First-principles data

| Compound | Symmetry | System | Method | Remark | Highest stable charge [e] | Lowest stable charge [e] |
|---|---|---|---|---|---|---|
| Zn<sub>7</sub>MgSe<sub>8</sub> | F-43m | substitutional F impurity at the Se site, ordered alloy, 16e Wyckoff site, mixed Zn3Mg1 coordination shell, average bond length 2.47 Å | r2SCAN with HSE06 band edges | this method missed its lab check | 1 | -1 |
| AlGaSb<sub>2</sub> | P-4m2 | substitutional Se impurity at the Sb site, ordered alloy | r2SCAN+rVV10 with HSE06 band edges | this method missed its lab check | 1 | 0.00 |